Calculated properties

GGA-PBEsol run on BaCaNi4Ge2 [P-6m2], (11-20) surface, 4.1 Å film (remark: doubtful) finished: DOS near EF (about ±0.2 eV) = 0.516 states/eV per atom
GGA-PBEsol run on SrIn8 (100) surface [I4/mmm, tetragonal], film thickness 4.9 Å (remark: doubtful) finished: DOS near EF (about ±0.2 eV) = 0.842 states/eV per atom